Simulation summary

| compound | symmetry | theory | result |
|---|---|---|---|
| distrontium rhodate | I4/mmm, #139 | DFT-r2SCAN | elongation of the crystal's equilibrium form 1; Wulff shape flatness 1.215; percentage of total facet area from the dominant form in the equilibrium morphology 39 %; weighted surface energy of the Wulff shape 0.95 J m-2; E_form (5 nm NP) -2.094 eV per atom |
| AgCdF6 | P-1, #2 | r2SCAN+rVV10 | elongation of the crystal's equilibrium form 1.199; Wulff shape flatness 1.06; percentage of total facet area from the dominant form in the equilibrium morphology 29 %; weighted surface energy of the Wulff shape 0.40 J m-2; E_form (5 nm NP) -1.491 eV per atom |
| Sc3Cu4Si4 | Immm | DFT-r2SCAN | elongation of the crystal's equilibrium form 1; Wulff shape flatness 1.116; percentage of total facet area from the dominant form in the equilibrium morphology 42 %; weighted surface energy of the Wulff shape 1.66 J m-2; E_form (5 nm NP) -0.456 eV per atom; Wulff crystal sphericity 0.94 |
| Ti5Sn | Cmmm, #65 | DFT-r2SCAN | elongation of the crystal's equilibrium form 1.06; weighted surface energy of the Wulff shape 1.70 J m-2; E_form (5 nm NP) 0.045 eV per atom |
| Ti3SiC | Cmcm, #63 | DFT-r2SCAN | elongation of the crystal's equilibrium form 1.07; Wulff shape flatness 1.14; percentage of total facet area from the dominant form in the equilibrium morphology 42.9 %; weighted surface energy of the Wulff shape 2.27 J m-2; E_form (5 nm NP) -0.618 eV per atom; Wulff crystal sphericity 0.92 |
| Sc6TcBi2 | P-62m, #189 | DFT-r2SCAN | elongation of the crystal's equilibrium form 1.38; Wulff shape flatness 1; percentage of total facet area from the dominant form in the equilibrium morphology 40 %; weighted surface energy of the Wulff shape 1.10 J m-2; E_form (5 nm NP) -0.352 eV per atom; Wulff crystal sphericity 0.95 |
| SrIn | Fdd2 | r2SCAN+rVV10 | elongation of the crystal's equilibrium form 1.15; Wulff shape flatness 1.18; percentage of total facet area from the dominant form in the equilibrium morphology 41 %; weighted surface energy of the Wulff shape 0.655 J m-2; E_form (5 nm NP) -0.380 eV per atom; Wulff crystal sphericity 0.90 |
| Ta5Ge3 | P63/mcm, #193 | DFT-r2SCAN | elongation of the crystal's equilibrium form 1; Wulff shape flatness 1.26; percentage of total facet area from the dominant form in the equilibrium morphology 34 %; weighted surface energy of the Wulff shape 1.885 J m-2; E_form (5 nm NP) -0.074 eV per atom; Wulff crystal sphericity 0.96 |
| romarchite (stannous oxide) | - | r2SCAN+rVV10 | elongation of the crystal's equilibrium form 1; Wulff shape flatness 2.35; percentage of total facet area from the dominant form in the equilibrium morphology 44 %; weighted surface energy of the Wulff shape 0.48 J m-2; E_form (5 nm NP) -1.353 eV per atom; Wulff crystal sphericity 0.84 |
| Ta3NbRu2 | Cmmm, #65 | DFT-r2SCAN | elongation of the crystal's equilibrium form 1.01; Wulff shape flatness 1.01; weighted surface energy of the Wulff shape 2.76 J m-2; E_form (5 nm NP) -0.009 eV per atom; Wulff crystal sphericity 0.95 |
| L12 Fe3Ga | - | DFT-r2SCAN | elongation of the crystal's equilibrium form 1; Wulff shape flatness 1; percentage of total facet area from the dominant form in the equilibrium morphology 49 %; weighted surface energy of the Wulff shape 2.118 J m-2; E_form (5 nm NP) 0.075 eV per atom; Wulff crystal sphericity 0.95 |
| Bi4HgSe7 | C2/m, #12 | r2SCAN+rVV10 | elongation of the crystal's equilibrium form 1.004; Wulff shape flatness 1.41; percentage of total facet area from the dominant form in the equilibrium morphology 28 %; weighted surface energy of the Wulff shape 0.38 J m-2; E_form (5 nm NP) -0.303 eV per atom; Wulff crystal sphericity 0.90 |
| spinel zinc indate | - | DFT-r2SCAN | elongation of the crystal's equilibrium form 1; Wulff shape flatness 1; weighted surface energy of the Wulff shape 1.27 J m-2; E_form (5 nm NP) -1.629 eV per atom; Wulff crystal sphericity 0.946 |
| ScCu2 | I4/mmm | DFT-r2SCAN | elongation of the crystal's equilibrium form 1.15; Wulff shape flatness 1; percentage of total facet area from the dominant form in the equilibrium morphology 33 %; weighted surface energy of the Wulff shape 1.588 J m-2; E_form (5 nm NP) -0.056 eV per atom; Wulff crystal sphericity 0.93 |
| Mn2FeSi | F-43m, #216 | DFT-r2SCAN | elongation of the crystal's equilibrium form 1; Wulff shape flatness 1; weighted surface energy of the Wulff shape 2.131 J m-2; E_form (5 nm NP) -0.031 eV per atom; Wulff crystal sphericity 0.97 |
| Y5Bi4Te | I4/m, #87 | r2SCAN+rVV10 | elongation of the crystal's equilibrium form 1; Wulff shape flatness 1.002; percentage of total facet area from the dominant form in the equilibrium morphology 67 %; weighted surface energy of the Wulff shape 0.65 J m-2; E_form (5 nm NP) -1.063 eV per atom; Wulff crystal sphericity 0.81 |
| Ac5SiSe4 | I4/m, #87 | r2SCAN+rVV10 | elongation of the crystal's equilibrium form 1; Wulff shape flatness 1.003; weighted surface energy of the Wulff shape 0.76 J m-2; E_form (5 nm NP) -1.732 eV per atom; Wulff crystal sphericity 0.85 |
| Zr4AlN2 | Cmcm, #63 | DFT-r2SCAN | elongation of the crystal's equilibrium form 1.07; Wulff shape flatness 1.02; percentage of total facet area from the dominant form in the equilibrium morphology 34.4 %; weighted surface energy of the Wulff shape 1.89 J m-2; E_form (5 nm NP) -1.048 eV per atom; Wulff crystal sphericity 0.94 |
| triclinic CaSi2O5 | - | r2SCAN+rVV10 | elongation of the crystal's equilibrium form 1.12; Wulff shape flatness 1.158; percentage of total facet area from the dominant form in the equilibrium morphology 21 %; weighted surface energy of the Wulff shape 1.34 J m-2; E_form (5 nm NP) -3.071 eV per atom; Wulff crystal sphericity 0.91 |
| Ba3SeO6 | R-3, #148 | DFT-r2SCAN | elongation of the crystal's equilibrium form 1.13; Wulff shape flatness 1; percentage of total facet area from the dominant form in the equilibrium morphology 44 %; weighted surface energy of the Wulff shape 0.67 J m-2; E_form (5 nm NP) -2.143 eV per atom; Wulff crystal sphericity 0.95 |
| BaMg11Hg | C2/m, #12 | r2SCAN+rVV10 | elongation of the crystal's equilibrium form 1.01; Wulff shape flatness 1.054; percentage of total facet area from the dominant form in the equilibrium morphology 15 %; weighted surface energy of the Wulff shape 0.83 J m-2; E_form (5 nm NP) 0.055 eV per atom; Wulff crystal sphericity 0.97 |
| HfTa4Mo5 | P4/mmm | DFT-r2SCAN | elongation of the crystal's equilibrium form 1; Wulff shape flatness 1.065; weighted surface energy of the Wulff shape 2.75 J m-2; E_form (5 nm NP) 0.225 eV per atom; Wulff crystal sphericity 0.95 |
| chalcopyrite CdSnSb2 | - | r2SCAN+rVV10 | elongation of the crystal's equilibrium form 1.01; Wulff shape flatness 1; percentage of total facet area from the dominant form in the equilibrium morphology 30 %; weighted surface energy of the Wulff shape 0.578 J m-2; E_form (5 nm NP) 0.099 eV per atom; Wulff crystal sphericity 0.97 |
| stannite-type CZGSe | - | r2SCAN+rVV10 | elongation of the crystal's equilibrium form 1; Wulff shape flatness 1.16; weighted surface energy of the Wulff shape 0.598 J m-2; E_form (5 nm NP) -0.318 eV per atom; Wulff crystal sphericity 0.95 |
| Y4TlS2 | Cmcm, #63 | DFT-r2SCAN | elongation of the crystal's equilibrium form 1.12; Wulff shape flatness 1.01; percentage of total facet area from the dominant form in the equilibrium morphology 51 %; weighted surface energy of the Wulff shape 0.942 J m-2; E_form (5 nm NP) -1.308 eV per atom; Wulff crystal sphericity 0.89 |
| LaRh2Sn | P63/mmc, #194 | DFT-r2SCAN | elongation of the crystal's equilibrium form 1; Wulff shape flatness 1.22; percentage of total facet area from the dominant form in the equilibrium morphology 44 %; weighted surface energy of the Wulff shape 1.12 J m-2; E_form (5 nm NP) -0.573 eV per atom; Wulff crystal sphericity 0.95 |
| YGa2 | P6/mmm, #191 | DFT-r2SCAN | elongation of the crystal's equilibrium form 1; Wulff shape flatness 1.09; weighted surface energy of the Wulff shape 1.15 J m-2; E_form (5 nm NP) -0.577 eV per atom; Wulff crystal sphericity 0.91; A({0001})/A_total from the Wulff construction 0.0 % |
| Ta2CrB6 | P6/mmm, #191 | r2SCAN+rVV10 | elongation of the crystal's equilibrium form 1; Wulff shape flatness 1.15; weighted surface energy of the Wulff shape 2.40 J m-2; E_form (5 nm NP) -0.444 eV per atom; Wulff crystal sphericity 0.91 |
| Mg7Ga | P-6m2, #187 | DFT-r2SCAN | elongation of the crystal's equilibrium form 1; Wulff shape flatness 1.14; percentage of total facet area from the dominant form in the equilibrium morphology 44 %; weighted surface energy of the Wulff shape 0.65 J m-2; E_form (5 nm NP) 0.088 eV per atom; Wulff crystal sphericity 0.92 |
| NiIr4 | I4/m, #87 | DFT-r2SCAN | elongation of the crystal's equilibrium form 1; Wulff shape flatness 1; weighted surface energy of the Wulff shape 2.55 J m-2; E_form (5 nm NP) 0.292 eV per atom; Wulff crystal sphericity 0.91 |
| Ca5Tl2Bi6 | Pbam, #55 | r2SCAN+rVV10 | elongation of the crystal's equilibrium form 1.12; Wulff shape flatness 1.15; percentage of total facet area from the dominant form in the equilibrium morphology 35 %; weighted surface energy of the Wulff shape 0.61 J m-2; E_form (5 nm NP) -0.543 eV per atom; Wulff crystal sphericity 0.94 |
| PdCu7 | Fm-3m, #225 | DFT-r2SCAN | elongation of the crystal's equilibrium form 1; Wulff shape flatness 1; weighted surface energy of the Wulff shape 1.63 J m-2; E_form (5 nm NP) 0.110 eV per atom; Wulff crystal sphericity 0.94; A({100})/A_total from the Wulff construction 22.3 % |